Task: estimate the LAK with a full core hole on r2SCAN geometries result for an O atom (neighbours Zn at 1.98 Å (which has 4 O), In at 2.03 Å (4 O), In at 2.13 Å (6 O); 2.42 Å from the defect) at an O vacancy (charge +2; the missing O was bonded to 1 In, 1 Ga and 2 Zn; nearest metals Zn at 2.1 Å, Zn at 2.3 Å, In at 2.5 Å, Zn at 3.0 Å and Ga at 3.1 Å) in non-crystalline InGaZnO4 formed by cooling at 3 kelvin per picosecond (remark: such values missed their lab check; a learned potential made the glass; includes a lasting rearrangement of the glass).
Answer: O K-edge XAS onset shift vs. the same atom in the defect-free structure -0.83 eV and O K-edge absorption centroid shift relative to the same atom without the defect -0.43 eV

Q: What does r2SCAN on HSE06 geometries give for N on the Al site in 2H-AlN (charge -3, spin 1/2, about C1 symmetry, nucleus: Al with 5 N at 1.83 to 2.17 Å, 1.97 Å from the atom with the most spin) (remark: the isotropic part lacks core polarization)?
A: The a_iso(²⁷Al) is -15.1 MHz and the ²⁷Al dipolar hyperfine coupling b (A∥ = a_iso + 2b) is 0.40 MHz.

Task: estimate the r2SCAN+rVV10 on rescaled rev-vdW-DF2 geometries result for I substituting for one Nb atom at a depth of 1.2 Å in Si-terminated NbSi2(10-12) (off-site relaxation of I) (remark: the same calculation in rev-vdW-DF2 missed its lab check on pure metals; a host atom moved far off its site).
Answer: energy to replace one niobium atom with iodine, referred to gaseous HI less half a molecule of H2 and to solid niobium 1.34 eV

Q: What does LDA give for antipolar orthorhombic (Pbca) HfO2 with Sc on 12.5% of the cation sites and F on 6.25% of the anion sites (stress-free, one quasi-random Hf28Sc4O60F4 cell) (remark: not checked against measurements)?
A: The total energy difference with respect to the polar Pca2_1 polymorph is -15.0 meV per formula unit.

Task: estimate the GGA-PBEsol result for the (11-26) surface of Ru (P63/mmc) (unreconstructed, vicinal to (0001)) (remark: not checked against measurements).
Answer: surface energy γ 3.6 J/m2

Task: estimate the HSE result for polar orthorhombic (space group No. 29) Hf0.5Zr0.5O2 co-substituted with La (6.25% of cation sites) and Ti (3.12% of cation sites) plus compensating O-site vacancies (1.56% of O sites) (cell and ions relaxed to zero stress, single Zr15Hf14La2TiO63 SQS cell).
Answer: orientationally averaged static dielectric constant, clamped cell 25.1, κ along the long axis a (static, fixed strain) 21.6, low-frequency dielectric constant along [010], clamped cell 26.2 and εc at fixed strain (static, polar axis) 27.5

Task: estimate the rev-vdW-DF2 result for the reaction N2O* → N2* + O* on Co(0001) (remark: not checked against measurements).
Answer: ΔEr (each adsorbed species calculated separately) -2.80 eV

Q: What does optB88-vdW//rev-vdW-DF2 give for surface-bound H atom on Si-terminated Mo3Si(110) (remark: the same calculation in rev-vdW-DF2 missed its lab check)?
A: The ΔE_form, H2(g) reference is -0.02 eV.